Calculated properties

| formula | space group | case | method | energy of formation [eV per atom] | lab value |
|---|---|---|---|---|---|
| La2BrCl2 | C2/m | - | r2SCAN | -2.10 | - |
| V3BC | Cmcm | - | r2SCAN | -0.58 | - |
| Co3Ni2Be5 | P4/mmm | spin-unpolarized | r2SCAN | -0.31 | - |
| rock-salt barium oxide | Fm-3m | - | r²SCANh | -2.76 | formation enthalpy = -133 kcal/mol (rock salt) |
| silicon disulfide | I4/mcm | - | r²SCAN0 | -0.81 | SiS2 (Ibam): formation enthalpy = -250.6 kJ/mol (298 K) |
| Te3I2 | C2/m | - | r²SCAN+D4 | 0.12 | - |
| KBa2BrO6 | Fm-3m | - | r2SCAN | -1.50 | - |
| Ge2VO6 | P4_2/mnm | - | r²SCAN+U | -2.10 | - |
| CsBeSbAs | I4/mmm | - | PBE | -0.22 | - |
| scheelite-type NaTcO4 | I41/a | - | r2SCAN | -1.78 | - |
| Ag3Ni2F7 | C2/m | - | r²SCAN+U | -1.68 | - |
| Na3Al(BO3)2 | P-3 | - | r2SCAN | -2.51 | - |